First-principles data

NbAs$_2$ (niobium diarsenide) (space group C2/m), (010) slab, d$_{slab}$ = 6.8 Å by DFT (PBEsol) (remark: doubtful: it includes the strain energy of another functional's geometry) → surface energy 1.80 J/m^2
EuCd2As2 (space group P-3m1), (0001) surface, 21.8 Å film by DFT (PBE) (remark: doubtful) → average DOS within approximately ±0.2 eV of the Fermi level 0.334 states/eV per atom, spin polarization ratio near the Fermi energy 87.74 %
Ta$_6$C$_5$Si (100) (space group C2/m), d$_{slab}$ = 4.9 Å by DFT (PBE) (remark: doubtful) → average DOS within approximately ±0.2 eV of the Fermi level 0.356 states/eV per atom
AlIn$_3$P$_2$AsSb (space group Cm) by DFT (PBEsol) → excess enthalpy over a mechanical mixture of Pm In$_4$P$_2$AsSb and Pm Al$_4$P$_2$AsSb 8.229 meV atom⁻¹
Ag (silver) (space group R$\bar{3}$m), (10$\bar{1}$1) slab, d$_{slab}$ = 12.3 Å by DFT (PBEsol) → surface energy 1.04 J/m^2; vs experiment: Ag (Fm-3m): mean surface energy = 1.13 J/m²
BaSrRuSnO6 (space group I-4) by MACE-MPA-0 (machine-learned potential) → highest Gamma-point phonon wavenumber of the calculated cell 649.2 cm^-1, excess enthalpy over a mechanical mixture of I4/m Sr$_2$RuSnO$_6$ and I4/m Ba$_2$RuSnO$_6$ 8.687 meV atom⁻¹
HgZn2S2Se (space group P3m1) by DFT (PBE) → cell length a 4.003 Å, c-axis lattice parameter 20.22 Å
AuCuSb (space group Pmm2), neutral point defect Au$_{\mathrm{Cu}}$ (12-fold site), 24-atom simulation cell by r2SCAN meta-GGA → average DOS within approximately ±0.4 eV of the Fermi level 0.317 states/eV per atom